Computed values

Task: estimate the rev-vdW-DF2 on r²SCAN+rVV10 geometries result for one Ne atom on free-standing monolayer 1H-MoTe2 with one Te vacancy in the upper face (remark: r2SCAN+rVV10 missed its lab check on the few such cases measured).
Answer: physisorption energy on the upper side, negative if bound -0.054 eV

Q: What does r²SCAN-D4//rev-vdW-DF2 give for solid Y(phen)(acac)3 (molecular crystal, space group P21/c, 4 formula units per primitive cell, hypothetical packing copied from the Er analogue) (remark: the same calculation in rev-vdW-DF2 missed its lab check on differences between like compounds)?
A: The electronic sublimation energy (no vibrational corrections) is 183.5 kJ/mol, the enthalpy of sublimation at 298 K, estimated as the static sublimation energy minus 2RT is 178.6 kJ/mol and the D4 term of the sublimation energy excluding zero-point and thermal effects is 103.1 kJ/mol.

Q: What does r²SCAN+rVV10 give for a short-circuited capacitor of tetragonal P4mm PbZr0.5Ti0.5O3(001) with VN(001) electrodes (17 cation planes thick, ending in (Zr,Ti)O2, ordered alloy, rock-salt VN strained to fit the film, abrupt single-domain model, planes counted from the interface that the polarization points away from) (remark: not checked against measurements)?
A: The out-of-plane polar shift between the cation and anion sublattices at cation layer 1 is 0.38 Å, the out-of-plane polar shift between the cation and anion sublattices at cation layer 2 is 0.42 Å, the out-of-plane polar shift between the cation and anion sublattices at cation layer 3 is 0.34 Å, the out-of-plane polar shift between the cation and anion sublattices at cation layer 4 is 0.45 Å, the out-of-plane polar shift between the cation and anion sublattices at cation layer 5 is 0.33 Å and the out-of-plane polar shift between the cation and anion sublattices at cation layer 6 is 0.45 Å.

Task: estimate the r²SCAN+rVV10 result for a Cl atom (in ClGa; bonded to Ga) of reacted GaCl3 (split into ClGa (on Rh) and 2 × Cl (on Rh)) on pristine Rh(111) (coverage 1.01 per nm²) (remark: other products may be lower).
Answer: Cl–Ga bond length 2.12 Å and Δz above the uppermost heavy atom of the adsorbate-free surface 4.0 Å

Task: estimate the binary-encounter-Bethe (BEB) theory on G0W0 levels//ωB97X-D3(BJ) result for gaseous CHFI2 (name: fluorodiiodomethane) (remark: not checked against measurements).
Answer: electron impact energy at maximum σ_ion 63 eV

Task: estimate the RPBE result for Sb_Si at the coincidence-site interface between C54 TiSi2(001) and bcc-Ta(110) (one solute atom per 1.18 nm², matched at 6:15 surface cells, rotated by 10.7°, Ta strained by 1.6% and 0.2%, with a the shortest axis and c the longest) (remark: the same calculation in r2SCAN missed its lab check; an idealized interface, with no sites tried inside the Ta; the conductor would break within itself first).
Answer: change in ideal work of separation per segregant atom, Rice-Wang thermodynamic model, segregant on the TiSi2 fracture surface (negative if embrittling) -1.01 eV

Q: What does r²SCAN+rVV10//rev-vdW-DF2 give for CHOH on CO-precovered Mo(110) (10.7 CO/nm²) (1.12 nm² cell) (remark: the same calculation in rev-vdW-DF2 missed its lab check on clean surfaces; an adsorbed state may be short-lived)?
A: The coverage-induced change in adsorption energy from the clean surface (positive if weaker) is 0.68 eV.

Task: estimate the CCSD(T)//ωB97X-D3(BJ) result for the gas-phase dissociative electron attachment e⁻ + Rh(dmae) → Rh⁻ + dmae (dmae: 2-dimethylaminoethoxo) (remark: not checked against measurements; a ground state's spin is unsure; an atom's spin-orbit lowering may be too small).
Answer: 0 K thermochemical threshold energy 2.35 eV

Task: estimate the r²SCAN+rVV10//rev-vdW-DF2 result for AlHF adsorbed on Al/Ru-terminated RuAl(110) (remark: the same calculation in rev-vdW-DF2 missed its lab check; the slab's lower magnetic state isn't used).
Answer: E_f relative to Al(s) and HF(g) -3.80 eV

Q: What does HSE06-D3(BJ)//r²SCAN+rVV10 give for the etch step (*Ge)Ge(OH)3 + H2O(g) + NH3(g) → *GeH + Ge(OH)4(g) + NH3(g) (H2O breaking the last Ge-Ge back bond, with NH3 as the proton's relay; once the site has reacted with 2 H2O) on Ge(111), with one H on each top Ge atom (1.25 nm² cell) (remark: not checked against measurements)?
A: The E(slab with both reactants co-adsorbed) − E(slab) − ΣE(isolated molecules) is -0.98 eV.

Q: What does r²SCAN+rVV10//rev-vdW-DF2 give for N(CH3)2 ligand loss, Al(N(CH3)2)3* → Al(N(CH3)2)2* + N(CH3)2*, on the Al/Sc-terminated Al3Sc(111) surface carrying 5.4 preadsorbed I atoms per nm² (2.03 nm² cell) (remark: the same calculation in rev-vdW-DF2 missed its lab check on clean surfaces' barriers; it binds differently on the clean surface)?
A: The transition-state destabilisation relative to the clean surface, both energies referenced to the gas (positive = less stable) is 1.82 eV.

Task: estimate the r²SCAN ΔSCF on HSE06 geometries result for an N atom (bonded to 2 Al at 1.84 to 1.96 Å and 2 Ga at 1.90 to 1.91 Å; 4.6 Å from the defect's centre; 1.3 Å into the Al0.25Ga0.75N from the interface at the N face (000-1) of Al0.25Ga0.75N) at an N vacancy (charge +2; spin moment 1 μB; 5.8 Å into the Al0.25Ga0.75N from the interface at the N face (000-1) of Al0.25Ga0.75N) in a stack of Al0.25Ga0.75N with Si3N4 films on its polar faces (remark: atoms' shifts narrowly missed their lab check; one small model of the interface; the mean of any spin-split line).
Answer: N 1s core-level shift relative to the mean binding energy inside defect-free Al0.25Ga0.75N 0.38 eV